Computed values

[RPBE on rescaled r²SCAN geometries] hexagonal NbSi₂ (niobium disilicide) (P6₂22), freestanding [21̄1̄0]-oriented nanowire, 0.84 nm in diameter,, 18 atoms per unit cell, composition Nb₆Si₁₂, T = 300 K, transport along the wire axis (remark: not checked against measurements; partly reconstructed from the ideal cut): ballistic conductance at -0.2 eV relative to the Fermi level = 3.68 G₀, ballistic conductance at -0.1 eV relative to the Fermi level = 4.53 G₀, ballistic conductance at +0.1 eV relative to the Fermi level = 2.30 G₀, ballistic conductance at +0.2 eV relative to the Fermi level = 3.42 G₀
[RPBE on rescaled r²SCAN geometries] tetragonal CuAl₂ (copper dialuminide) (I4/mcm), freestanding [100]-oriented nanowire, 0.6 nm in diameter,, 12 atoms per unit cell, composition Al₈Cu₄, T = 300 K, transport along the wire axis (remark: not checked against measurements; partly reconstructed from the ideal cut): Sharvin conductance = 3.66 G₀, ballistic electrical conductance divided by cross-section area = 0.948 ×10¹⁵ S/m², specific ballistic conductance (G/A) divided by its bulk value = 1.01, conductivity relative to bulk at the same constant relaxation time = 0.630
[PBEsol on rescaled r²SCAN geometries] hexagonal Os (osmium) (P6₃/mmc), freestanding [0001]-oriented nanowire, 0.64 nm in diameter,, 10 atoms per unit cell, T = 300 K, transport along the wire axis (remark: not checked against measurements; functionals differ widely on its moments): Sharvin conductance = 5.81 G₀, ballistic electrical conductance divided by cross-section area = 1.39 ×10¹⁵ S/m², specific ballistic conductance (G/A) divided by its bulk value = 0.965, conductivity relative to bulk at the same constant relaxation time = 0.522, proportion of the ballistic conductance G_bal in the spin channel with the higher transmission = 50 %
[RPBE on rescaled r²SCAN geometries] Nb (Im-3m), free-standing 0.63 nm diameter [110] nanowire, 8 atoms per repeat, 300 K, current along the wire (remark: not checked against measurements; very sensitive to the Fermi level): ballistic conductance at -0.2 eV relative to the Fermi level = 6.23 G₀, ballistic conductance at -0.1 eV relative to the Fermi level = 5.15 G₀, ballistic conductance at +0.1 eV relative to the Fermi level = 4.75 G₀, ballistic conductance at +0.2 eV relative to the Fermi level = 5.81 G₀
[r²SCAN on rescaled PBEsol geometries] cubic Pt (platinum) (Fm3̄m), freestanding [111]-oriented nanowire, 0.73 nm in diameter,, 19 atoms per unit cell, T = 300 K, transport along the wire axis (remark: not checked against measurements): ballistic conductance at -0.2 eV relative to the Fermi level = 5.16 G₀, ballistic conductance at -0.1 eV relative to the Fermi level = 6.24 G₀, ballistic conductance at +0.1 eV relative to the Fermi level = 5.82 G₀, ballistic conductance at +0.2 eV relative to the Fermi level = 5.13 G₀
[PBEsol + non-self-consistent spin-orbit coupling on rescaled r²SCAN geometries] RuSi (Pm-3m), free-standing 0.47 nm diameter [100] nanowire, 4 atoms per repeat, as Ru2Si2, 300 K, current along the wire (remark: not checked against measurements): ballistic conductance at -0.2 eV relative to the Fermi level = 2.96 G₀, ballistic conductance at -0.1 eV relative to the Fermi level = 3.04 G₀, ballistic conductance at +0.1 eV relative to the Fermi level = 3.06 G₀, ballistic conductance at +0.2 eV relative to the Fermi level = 3.66 G₀
[r2SCAN] cubic Mo (molybdenum) (Im3̄m), freestanding [111]-oriented nanowire, 0.6 nm in diameter,, 5 atoms per unit cell, T = 300 K, transport along the wire axis (remark: not checked against measurements; another spin state competes): ballistic conductance at -0.2 eV relative to the Fermi level = 6.15 G₀, ballistic conductance at -0.1 eV relative to the Fermi level = 5.85 G₀, ballistic conductance at +0.1 eV relative to the Fermi level = 6.00 G₀, ballistic conductance at +0.2 eV relative to the Fermi level = 6.01 G₀
[RPBE on rescaled r²SCAN geometries] cubic IrAl (Pm3̄m), freestanding [111]-oriented nanowire, 0.81 nm in diameter,, 20 atoms per unit cell, composition Al₁₀Ir₁₀, T = 300 K, transport along the wire axis (remark: not checked against measurements): Sharvin conductance = 3.48 G₀, ballistic electrical conductance divided by cross-section area = 0.508 ×10¹⁵ S/m², specific ballistic conductance (G/A) divided by its bulk value = 1.56, conductivity relative to bulk at the same constant relaxation time = 0.503
[PBEsol on rescaled r²SCAN geometries] orthorhombic PtSi (platinum silicide) (Pnma), freestanding [010]-oriented nanowire, 1.03 nm in diameter,, 20 atoms per unit cell, composition Pt₁₀Si₁₀, T = 300 K, transport along the wire axis (remark: not checked against measurements): Sharvin conductance = 6.24 G₀, ballistic electrical conductance divided by cross-section area = 0.584 ×10¹⁵ S/m², specific ballistic conductance (G/A) divided by its bulk value = 1.35, conductivity relative to bulk at the same constant relaxation time = 0.862
[RPBE on rescaled r²SCAN geometries] cubic NiAl (nickel monoaluminide) (Pm3̄m), freestanding [100]-oriented nanowire, 0.91 nm in diameter,, 16 atoms per unit cell, composition Al₈Ni₈, T = 300 K, transport along the wire axis (remark: not checked against measurements; functionals differ widely on its moments): ballistic conductance at -0.2 eV relative to the Fermi level = 9.59 G₀, ballistic conductance at -0.1 eV relative to the Fermi level = 10.5 G₀, ballistic conductance at +0.1 eV relative to the Fermi level = 9.35 G₀, ballistic conductance at +0.2 eV relative to the Fermi level = 8.06 G₀
[PBEsol + non-self-consistent spin-orbit coupling on rescaled r²SCAN geometries] tetragonal WSi₂ (tungsten disilicide) (I4/mmm), freestanding [100]-oriented nanowire, 0.8 nm in diameter,, 12 atoms per unit cell, composition W₄Si₈, T = 300 K, transport along the wire axis (remark: not checked against measurements): Sharvin conductance = 2.73 G₀, ballistic electrical conductance divided by cross-section area = 0.422 ×10¹⁵ S/m², specific ballistic conductance (G/A) divided by its bulk value = 3.22, conductivity relative to bulk at the same constant relaxation time = 1.36
[RPBE on rescaled r²SCAN geometries] TiN (Fm-3m), free-standing 0.48 nm diameter [100] nanowire, 8 atoms per repeat, as Ti4N4, 300 K, current along the wire (remark: not checked against measurements): ballistic conductance at -0.2 eV relative to the Fermi level = 3.00 G₀, ballistic conductance at -0.1 eV relative to the Fermi level = 3.00 G₀, ballistic conductance at +0.1 eV relative to the Fermi level = 3.01 G₀, ballistic conductance at +0.2 eV relative to the Fermi level = 3.49 G₀
[PBEsol + non-self-consistent spin-orbit coupling on rescaled r²SCAN geometries] cubic RhSi (rhodium silicide) (P2₁3), freestanding [111]-oriented nanowire, 0.45 nm in diameter,, 10 atoms per unit cell, composition Rh₅Si₅, T = 300 K, transport along the wire axis (remark: not checked against measurements; partly reconstructed from the ideal cut): Sharvin conductance = 1.39 G₀, ballistic electrical conductance divided by cross-section area = 0.685 ×10¹⁵ S/m², specific ballistic conductance (G/A) divided by its bulk value = 6.81, conductivity relative to bulk at the same constant relaxation time = 7.82
[r2SCAN] cubic PtAl (P2₁3), freestanding [111]-oriented nanowire, 1.46 nm in diameter,, 98 atoms per unit cell, composition Al₄₉Pt₄₉, T = 300 K, transport along the wire axis (remark: not checked against measurements; the k-mesh may miscount a channel): ballistic conductance at -0.2 eV relative to the Fermi level = 6.84 G₀, ballistic conductance at -0.1 eV relative to the Fermi level = 6.97 G₀, ballistic conductance at +0.1 eV relative to the Fermi level = 5.80 G₀, ballistic conductance at +0.2 eV relative to the Fermi level = 7.30 G₀
[RPBE on rescaled PBEsol geometries] CoAl (Pm-3m), free-standing 0.42 nm diameter [111] nanowire, 6 atoms per repeat, as Al3Co3, 300 K, current along the wire (remark: not checked against measurements): Sharvin conductance = 3.50 G₀, ballistic electrical conductance divided by cross-section area = 1.90 ×10¹⁵ S/m², specific ballistic conductance (G/A) divided by its bulk value = 4.50, conductivity relative to bulk at the same constant relaxation time = 5.21, majority-spin ballistic conductance fraction G_maj/(G_maj + G_min) = 43 %
[PBEsol on rescaled r²SCAN geometries] TiSi2 (Cmcm), free-standing 0.55 nm diameter [100] nanowire, 6 atoms per repeat, as Ti2Si4, 300 K, current along the wire (remark: not checked against measurements; very sensitive to the Fermi level): Sharvin conductance = 2.34 G₀, ballistic electrical conductance divided by cross-section area = 0.761 ×10¹⁵ S/m², specific ballistic conductance (G/A) divided by its bulk value = 2.01, conductivity relative to bulk at the same constant relaxation time = 1.52, majority-spin ballistic conductance fraction G_maj/(G_maj + G_min) = 42 %